DFT results

In3Ag2Y3 (P-62m)
functional: DFT (r2SCAN)
bare intraband plasma frequency ħω_p: 4.10 eV
smallest eigenvalue of the unscreened plasma frequency tensor: 3.20 eV
first (lowest) plasmon energy: 12.26 eV
plasmonic figure of merit −ε′/ε″ at 633 nm: 0.45
fraction of incident sunlight absorbed by an opaque specimen: 40 %
visible light transmittance of a 10 nm film: 32 %